Crystal, Space group, System, Functional, Remark, Result
Nb2WMoS8, Pmm2, "Ta substituting for Nb (site 2 of 2), 1 in 4", GFN1-xTB (tight binding), doubtful: it relaxed to a cell whose proportions differ from the given one's by over 8%, "near-Fermi-level density of states (DOS, window half-width ≈ 0.4 eV) 0.489 states/eV per atom"
orthorhombic Ti2NF2Br, Pmmm, "Te_Br, 16.7% Te substitution", DFT-PBEsol, -, "near-Fermi-level density of states (DOS, window half-width ≈ 0.4 eV) 0.369 states/eV per atom"
C15 CaAl2, Fd-3m, "La substituting for Ca, 25% La", LDA+SOC, -, "near-Fermi-level density of states (DOS, window half-width ≈ 0.4 eV) 0.540 states/eV per atom"
orthorhombic Al4Cu2NiPt, Pmm2, -, WC, -, "near-Fermi-level density of states (DOS, window half-width ≈ 0.4 eV) 0.257 states/eV per atom"
NbMoS4, P-3m1, -, DFT (LDA), doubtful, "near-Fermi-level density of states (DOS, window half-width ≈ 0.4 eV) 0.354 states/eV per atom"
Au2Bi, Fd-3m, "Sb substituting for Bi, 1 in 8", DFT-r2SCAN, doubtful, "near-Fermi-level density of states (DOS, window half-width ≈ 0.4 eV) 0.211 states/eV per atom"
cubic Laves phase Ni2Ca, -, -, RPBE, -, "near-Fermi-level density of states (DOS, window half-width ≈ 0.4 eV) 0.793 states/eV per atom"
VTaNbC3, P3m1, "Ti substituting for Nb, 1 in 4", rVV10, "doubtful: the cells may differ in a second way, such as a distortion that only some of them made, so their differences needn't come from the stated change", "near-Fermi-level density of states (DOS, window half-width ≈ 0.4 eV) 0.385 states/eV per atom"
Ti3Se4, P63/m, "P substituting for Se (4-fold site), 1 in 16", GFN1-xTB (tight binding), doubtful: it relaxed to a cell whose proportions differ from the given one's by over 8%, "near-Fermi-level density of states (DOS, window half-width ≈ 0.4 eV) 2.276 states/eV per atom"
CrFeB4, P-6m2, "neutral Cr-on-Fe antisite, 24-atom cell", DFT-PBEsol, -, "near-Fermi-level density of states (DOS, window half-width ≈ 0.4 eV) 0.454 states/eV per atom"
cubic Pb3Sr, Pm-3m, -, DFT-PBEsol, doubtful, "near-Fermi-level density of states (DOS, window half-width ≈ 0.4 eV) 0.503 states/eV per atom"
trigonal Mo3TiSe3Te5, P3m1, "Br_Se (site 3 of 3), 1 out of 9", rev-vdW-DF2, -, "near-Fermi-level density of states (DOS, window half-width ≈ 0.4 eV) 0.364 states/eV per atom"
orthorhombic AlIrCu, Pmmm, "Ag_Cu, 1 out of 8", DFT-PBE, -, "near-Fermi-level density of states (DOS, window half-width ≈ 0.4 eV) 0.348 states/eV per atom"
orthorhombic ordered Zr0.5Ti0.5Si, Pmn21, "Ga_Si (next to 2 Si, 3 Ti and 4 Zr), 1 out of 16", DFT-r2SCAN, -, "near-Fermi-level density of states (DOS, window half-width ≈ 0.4 eV) 0.364 states/eV per atom"
spinel Cr2FeS4, Fd-3m, "neutral V_S, 28 atoms per supercell", DFT-PBE, -, "near-Fermi-level density of states (DOS, window half-width ≈ 0.4 eV) 0.501 states/eV per atom; spin polarisation in the vicinity of the Fermi level 92.49 %; net μ_spin per cell 9.999 μ_B; maximum spin magnetic moment on a single atom 3.020 μ_B"
tetragonal BiGaZr2Te2, P-4m2, "neutral V_Ga, 24 atoms per supercell", DFT-PBEsol, doubtful, "near-Fermi-level density of states (DOS, window half-width ≈ 0.4 eV) 0.375 states/eV per atom"